Task: estimate the r2SCAN result for Mn$_6$AlGaC$_2$ (Fm$\bar{3}$m) (remark: doubtful).
Answer: energy of mixing from Mn3AlC and Mn3GaC in the Pm-3m structure 1.209 meV/atom